First-principles data

(001)-oriented ferroelectric BaTiO3 film (P4mm) sandwiched between short-circuited VN(001) electrodes, 17 cation planes thick, ending in TiO2, rock-salt VN strained to fit the film, abrupt single-domain model
functional: r2SCAN+rVV10
remark: not checked against measurements; carriers spilled into the film in r2SCAN+rVV10, so barriers and fields reflect a pinned band edge, not the interface
electric field across the film thickness (negative when opposing the polarisation): -0.3 MV/cm

MgO (Fm-3m), B on Mg's site next to a vacancy of Mg, in its lowest form at each charge
functional: HSE06
remark: not checked against measurements
lowest principal value of the elastic dipole tensor for q = -1, EF = E_VBM (positive = expansive): -2.7 eV
median eigenvalue of Pij for q = -1 and EF = Ev (positive = lattice expansion): 0.8 eV
highest elastic dipole principal value for the defect with charge -1, Fermi level at the top of the valence band (expansion positive): 8.1 eV

vacancy-compensated La-doped Pca2₁ ZrO2, La on 6.25% of cation sites and vacancies on 1.56% of O sites, (001) film at -1% biaxial strain, one quasi-random Zr30La2O63 cell, single domain, axis 1 the long one and 3 along the polarization as counted from fluorite
functional: r2SCAN+rVV10
clamped-ion piezoelectric coefficient e33: 0.63 C/m2
e33 − e33^(0), with e33^(0) the clamped-ion term: -2.02 C/m2
clamped-ion C33: 416 GPa

oxygen vacancy near the a-Al2O3/a-InGa3Zn2O8 interface, 6.7 Å into the amorphous InGa3Zn2O8 from interface 2, total charge +1, reaction: H in the O vacancy → the vacancy + H on a nearby anion
functional: HISS
remark: one path at one site in one model; the products have a lower arrangement; not checked against measurements
total-energy change from initial to final state: -0.19 eV

B2 RuAl (Pm-3m), W on Al's site
functional: PBEsol
remark: not checked against measurements
one third of the trace of the isotropic elastic dipole tensor, Tr(P)/3 (positive if the defect expands the lattice): 4.3 eV

surface-bound C2H6 on IrSi (011) in the b < a < c axis setting, Si-terminated
functional: RPBE//rev-vdW-DF2
remark: the same calculation in rev-vdW-DF2 missed its lab check
Ead (negative = bound): 0.15 eV
formation energy (reference species: CH4(g), H2(g)): 0.97 eV

clean W(110), reaction Ta(NtBu)(NMe2)3 → C10H26N4Ta* + H* (by C-H scission; Ta(NtBu)(NMe2)3 = (tert-butylimido)tris(dimethylamido)tantalum) at a full inhibitor layer of butanethiol (bound by BuSH → C4H9* + S* + ½ H2; 2.7 per nm²), 1.48 nm² cell, gas at 10 Pa
functional: transition-state theory on r2SCAN+rVV10
remark: not checked against measurements; assumes that the H is carried off; with estimated vibrations
log10 of the net rate per site in s⁻¹ at 150 °C, for this reaction in the absence of competing ones: -10.2
log10 of the net rate per site in s⁻¹ at 250 °C, for this reaction in the absence of competing ones: -9.6
log10 of the net rate per site in s⁻¹ at 350 °C, for this reaction in the absence of competing ones: -9.1

the aqueous cleavage of the Si-N bond of Si(NH2)2F-NHSiH3 (a cluster model of silicon nitride) by HF, 4 further explicit waters, etchant at 1 mol/L, associative path
functional: LC-ωPBE-D3(BJ)/SMD//B3LYP-D4
remark: this method missed its lab check
Gibbs free energy of association of the separated reactants into the reactant complex at 25 °C: 13.5 kJ mol⁻¹
Gibbs free energy of the first transition state (Si-F bond formation) relative to the separated reactants at 25 °C: 20.4 kJ mol⁻¹
free-energy difference at 25 °C (first intermediate, an adduct, minus separated reactants): -42.9 kJ mol⁻¹
free energy of the second transition state (formation of the Si–O bond) relative to the isolated reactants at 25 °C: 14.1 kJ mol⁻¹
free energy of intermediate 2 (an adduct) with respect to the isolated reactants at 25 °C: 6.2 kJ mol⁻¹
ΔG‡ of TS3 (step with 2 H transfers) with respect to the separated reactants at 25 °C: 4.7 kJ mol⁻¹

clean Mo(110), reaction Mo(NMe2)4 → Mo(NMe2)3* + NMe2* (Mo(NMe2)4 = tetrakis(dimethylamido)molybdenum) at a full inhibitor layer of acetylacetone (enol) (bound by Hacac → C5H7O2* + ½ H2; 3.3 per nm²), 1.54 nm² cell, gas at 10 Pa
functional: transition-state theory on r2SCAN+rVV10
remark: not checked against measurements; from a constrained structure, not a true saddle; the final products' energy is unknown; the inhibitors move aside, over an unknown barrier; with estimated vibrations
log10 of the net rate per site in s⁻¹ at 150 °C, for this reaction in the absence of competing ones: -56.6
log10 of the net rate per site in s⁻¹ at 250 °C, for this reaction in the absence of competing ones: -46.8
log10 of the net rate per site in s⁻¹ at 350 °C, for this reaction in the absence of competing ones: -40.1

Cu(100) surface carrying 1.0 adsorbed bromine atoms per nm², with no termination before adsorption, reaction Br(g) → Br(surface), 1.01 nm² cell
functional: r2SCAN+rVV10
remark: this method missed its lab check
average ΔE of reaction over the coverage range from zero to the present coverage: -3.54 eV

rutile SnO2 (P42/mnm), N on O's site next to interstitial H, charge +1, spin 1/2, about Cs symmetry, nucleus: O with 3 Sn at 2.07 to 2.09 Å and 1 H at 2.32 Å, 2.92 Å from the atom with the most spin, mean of 2 alike
functional: PBEsol on HSE06 geometries
remark: a lower, rearranged state exists
isotropic hyperfine parameter a for ¹⁷O: -1.75 MHz
¹⁷O dipolar hyperfine coupling T (A∥ = a_iso + 2T): -3.75 MHz
e²qQ/h for ¹⁷O: 6.22 MHz
Voronoi spin population of the atom: 0.021 electrons

Ta(NH3)Br3 adsorbed on the nitrogen-terminated (10-11) face of epsilon-phase TaN
functional: optB88-vdW//rev-vdW-DF2
remark: the same calculation in rev-vdW-DF2 missed its lab check; some starts fell apart, so it may be short-lived
formation energy referenced to solid Ta and gas-phase HBr, NH3 and H2: -7.40 eV

fourth intermediate in the aqueous cleavage of the Ge-O bond of Ge(OH)2F-OSiH3 (a cluster model of SiGe's oxide) by HF, 3 further explicit waters, etchant at 1 mol/L, associative path; at this point: adduct
functional: ωB97M-V/SMD//B3LYP-D4
Wiberg bond order between the central Ge and the leaving O: 0.34
IAO charge on the central Ge atom: 1.78 e
IAO charge on the leaving O: -0.82 e

F-terminated m-ZrO2(-111) (18.0 F nm⁻²), reaction Zr* + F* + CH4(g) → Zr(CH3)* + HF(g) at a top Zr atom (originally bonded to already come out onto the surface, 6.4 Å from its site, and has 6 F), in a rebuilt form of the surface, 1.33 nm² cell
functional: rev-vdW-DF2//r2SCAN+rVV10
remark: not checked against measurements; includes a rearrangement of the surface; the surface has many rebuilt forms, and lower ones may exist; the surface is metastable, as it has a lower form
reaction energy of ligand uptake: 2.76 eV

amorphous InGaZnO4 bearing 6.9 OH groups per square nanometer, N atom (in C6H18N3Si; bonded to 2 C and Si; accepting an H bond from O; one of 3 alike) of reacted SiH(NMe2)3 (split into C6H18N3Si (on O) and H (on Ga)), coverage 0.86 per nm²
functional: PBEsol ΔSCF on r2SCAN+rVV10 geometries
remark: its lab check passed, but had no case like this; one small patch, and a learned potential made the glass; the surface is metastable, as it has a lower form; other products may be lower
N 1s core ionization energy (relative to the vacuum level of the surface with no adsorbate, calibrated using one experimental peak): 403.65 eV

Ta(C2H5)F4(a) → TaF4(a) + C2H5(a) at the Al-terminated Al3Ta(110) surface
functional: r2SCAN+rVV10//rev-vdW-DF2
remark: this method puts whole depositions too far uphill
surface reaction energy ΔE, each adsorbate in its own cell: 0.11 eV

Al0.67Sc0.33N in the NaCl (B1) structure containing 16.7% gadolinium on the metal sites, stress-free, one quasi-random Al24Sc16Gd8N48 cell
functional: LDA
remark: not checked against measurements
lattice parameter a: 4.361 Å

Si0.5Ge0.5(100)-(2×1), with one H on each dimer atom, after replacing 6.5 H per nm² by Br, removal of one surface atom as SiBr(g), 1.23 nm² cell
functional: rev-vdW-DF2//r2SCAN+rVV10
remark: not checked against measurements; an upper bound; one random arrangement of the alloy
ΔE_removal at the most favorable site found, with any ligands drawn from the surface: 4.81 eV

a-Zn2SiO4, reaction Zn-O + H2O → Zn-OH + H-O of one molecule with one Zn-O bond, at one 1.9 Å bond picked as typical, with the attacked Zn bonded to 4 O, and the leaving O to 1 Si and 2 Zn at angles of 113° and 119° to the bond, with the molecule beside it, before it reacts
functional: r2SCAN+rVV10
remark: a learned potential made the glass; other bonds change too
distance between the attacked Zn and the leaving O: 1.95 Å
d(Zn–O) between the attacked atom and the O from the molecule: 3.33 Å
distance d(O–H) between the molecule's O and the H being transferred: 1.00 Å
distance between the leaving O and the transferred H: 1.55 Å

gas-phase dissociative electron attachment e⁻ + AuMe3 → AuMe2 + CH3⁻
functional: ωB97M-V//ωB97X-D3(BJ)
remark: not checked against measurements
thermodynamic threshold (T = 0 K): 1.70 eV

zinc-blende gallium monophosphide, V_P center, charge +2, spin 1/2, about C3v symmetry, nucleus: P with 4 Ga at 2.35 to 2.37 Å, 5.77 Å from the atom with the most spin, mean of 6 alike
functional: PBEsol on HSE06 geometries
remark: this charge is never the stable one; the isotropic part lacks core polarization; in a test radical the isotropic part was over 25% off the all-electron value
A_iso(³¹P): 15.1 MHz
b(³¹P) (A∥ = a + 2b): 1.27 MHz

the gas-phase dissociative electron attachment e⁻ + WCpH2 → WCpH + H⁻
functional: PBE0-D3(BJ)//ωB97X-D3(BJ)
remark: not checked against measurements; a ground state's spin is unsure
thermodynamic threshold (T = 0 K): 2.35 eV

gaseous PbBr, name: lead monobromide
functional: ωB97X-D3(BJ)
zero-point energy: 0.014 eV
harmonic wavenumber (ωe): 227 cm-1

Ti(NH)I adsorbed on N/Ti-terminated TiN(100)
functional: rev-vdW-DF2
remark: this method missed its lab check
formation energy referenced to solid Ti and gas-phase HI, NH3 and H2: -2.45 eV